First-principles data

FrCrSe2(11-20) slab (space group R-3m), 3.9 Å film by r2SCAN+SOC -> magnetization M 0.75 μB per atom